Computed values

ωB97M-V/SMD//B3LYP-D4 with no outer waters run on [SiO(C₇H₄O₃)(OH)₂]²⁻ dianion in the aqueous phase, tetrahedral, singlet, ligand bound by 1 phenolic O; ligand, in any protonation state: salicylate finished: Si–ligand phenolic O Wiberg bond index = 0.59, Si–O(oxo) WBI = 1.11, min. Si–O(hydroxo) Wiberg bond order (WBO) = 0.67, maximum Si–OH Wiberg bond index = 0.71